crystal  space group  system  theory  remark  result
an isolated pair of neutral Ne and Hf atoms  -  lowest electronic state found, head-on collision, by centre-of-mass energy  scalar-relativistic MP2  not checked against measurements; lacks spin-orbit coupling, which matters here; less sure, as one determinant describes the pair poorly  minimum interatomic separation R_min in a collision at 100 eV 0.935 Å; minimum interatomic separation R_min in a collision at 300 eV 0.711 Å
the reaction Ta(C2H5)F4* + H* → TaF4* + C2H6* on Al-terminated Al3Ta(110)  -  -  r2SCAN+rVV10//rev-vdW-DF2  the same calculation in rev-vdW-DF2 missed its lab check; a lower minimum lies just before the saddle  energy barrier measured from the isolated adsorbed reactants 0.45 eV
Hf1 O2  Pca2₁, orthorhombic  Alᵢ  r2SCAN  -  distance between Al and its nearest neighbor O in the +3 charge state 1.81 Å; distance between Al and its nearest neighbor O in the +1 charge state 1.80 Å; distance between Al and its nearest neighbor O in the -1 charge state 1.83 Å
N₂O adsorbed on the bare (111) facet of Rh  -  adsorbed as the whole molecule, 1.01 per square nanometre  rev-vdW-DF2  the same calculation in r2SCAN+rVV10 missed its lab check; at best metastable, as a reacted form is lower in r2SCAN+rVV10  adsorption energy, negative when adsorption is favourable -0.58 eV
3C-SiC  -  Al_{Si}, defect charge -1, concentration 1e20 cm⁻³, carrier-phonon scattering not included  r2SCAN + T-matrix and Boltzmann transport  this method missed its lab check on dopants that give free carriers; the defect's scattering is probably a little low  lattice thermal conductivity κL at 300 K including only the force-constant perturbation of the defect 432 W/m-K
a free-standing (110) film of 10 cation layers cut from monoclinic (P21/c) ZrO2  -  bare  r2SCAN+rVV10  this method missed its lab check  expansion (+) or contraction (−) of the 1–2 cation layer spacing relative to bulk (numbering starts at the outermost layer, both faces averaged) -16.3 %; expansion (+) or contraction (−) of the 2–3 cation layer spacing relative to bulk (numbering starts at the outermost layer, both faces averaged) 7.2 %; expansion (+) or contraction (−) of the 3–4 cation layer spacing relative to bulk (numbering starts at the outermost layer, both faces averaged) -4.7 %; expansion (+) or contraction (−) of the 4–5 cation layer spacing relative to bulk (numbering starts at the outermost layer, both faces averaged) 2.0 %; expansion (+) or contraction (−) of the 5–6 cation layer spacing relative to bulk (numbering starts at the outermost layer, both faces averaged) -2.0 %
gas-phase reaction Cd(OtBu)2 → Cd(OtBu) + OtBu  -  -  a collision-limit estimate on r2SCAN-D4//PBE0-D3(BJ)  not checked against measurements  log₁₀ of the upper-bound high-pressure-limit rate coefficient in s⁻¹ at 200 °C -10.3; log₁₀ of the upper-bound high-pressure-limit rate coefficient in s⁻¹ at 300 °C -5.0; log₁₀ of the upper-bound high-pressure-limit rate coefficient in s⁻¹ at 400 °C -1.3
pristine Ru(0001)  -  reaction TiCl4 → TiCl4* (between the inhibitors) at a full inhibitor layer of butanethiol (bound by BuSH → C4H9S* + ½ H2; 5.7 per nm²), less one molecule per cell,, 1.57 nm² periodic slab model  r2SCAN+rVV10  not checked against measurements; the inhibitors move aside, over an unknown barrier  reaction energy from the separated reactants to the adsorbed products -2.11 eV
Al/F co-doped SrTiO₃ perovskite (1 Al replacing Ti and 1 F replacing O per 4 f.u.)  -  most stable configuration found, fully relaxed, P4 symmetry, pseudocubic a ≤ b ≤ c, clamped single-domain values at 0 K  LDA  the same calculation in r2SCAN+rVV10 missed its lab check; omits the quantum motion that keeps real SrTiO3 non-polar  b-axis relative permittivity between −1 and +1 MV/cm 78.4; ΔPb from 0 to 1 MV/cm (E ∥ b) 6.85 μC cm⁻²; ESD at 1 MV/cm along b 3.23 J/cm³
gaseous W(NtBu)  -  name: (tert-butylimido)tungsten  ωB97M-V//ωB97X-D3(BJ)  -  change in cation energy upon geometry optimization from the neutral structure -0.02 eV; energy of the optimised anion relative to the vertically formed anion -0.22 eV
reaction Al(CH3CH(CH2)CH3)3(g) + Ni(EtCp)2(g) → NiAl(s) + 2 cyclo[C(CHCH3)CHCHCHCH](g) + 3 CH3C(CH2)CH3(g) + 5/2 H2(g)  -  -  r2SCAN+rVV10//rev-vdW-DF2  this method missed its lab check, putting depositions too far uphill  E_elec(products) − E_elec(reactants) 3.06 eV; reaction free energy at 200 °C with each gas at 1 bar -1.50 eV; reaction free energy at 300 °C with each gas at 1 bar -2.30 eV; reaction free energy at 400 °C with each gas at 1 bar -3.11 eV
reaction W(N(CH3)2)2* + O* → W(CH3NCH2)(N(CH3)2)* + OH* on W(110)  -  -  r2SCAN+rVV10//rev-vdW-DF2  this method puts whole depositions too far uphill  reaction energy at infinite separation of the adsorbed species 0.49 eV
wurtzite GaN doped with 4.17% B on the cation sites  -  film orientation (0001), biaxial strain +2%, one Ga₄₆B₂N₄₈ SQS, switching path: uniform, via layered hexagonal  LDA  the same calculation in r2SCAN+rVV10 missed its lab check; real films switch at far lower fields  forward intrinsic coercive field (maximum-slope estimate from the switching path) 38.7 MV/cm; homogeneous-switching coercive field from the path's steepest slope, backward 38.7 MV/cm
Si  -  Nbᵢ, total magnetic moment 2 μB for q = +1 and 1 μB for q = 0  HISS + one-dimensional multiphonon theory with HSE06 coupling  from an extrapolated curve; other routes probably dominate; such values missed their lab check badly, and real capture can be far faster  direct multiphonon electron capture cross-section at 300 K, charge state +1 2e-20 cm²
a-InGaZnO₄ functionalized with OH at 6.9 groups/nm²  -  Si atom (in a molecule with no bond to the surface; bonded to N and 3 C) of intact adsorbed SiMe3(NMe2), adsorbed at a surface density of 0.86 × 10¹⁴ per cm²  PBEsol ΔSCF on r2SCAN+rVV10 geometries  not checked against measurements; one small patch, and a learned potential made the glass; the surface is metastable, as it has a lower form  Si 2p3/2 core-electron binding energy shift (ΔCEBE) from Si attached to N and 3 C in an isolated Me3SiNMe2 molecule -0.53 eV
tetragonal P42/nmc ZrO₂ with In substituting 6.25% of the cation sites and charge-compensating vacancies on 1.56% of the O sites  -  -2% biaxial strain relative to the polar phase's (111) plane, lowest-energy orientation for this phase, one Zr₃₀In₂O₆₃ SQS cell  r2SCAN+rVV10  -  average Bader charge per In atom 2.01 e; average Bader charge per Zr atom 2.69 e; average Bader charge per O atom -1.35 e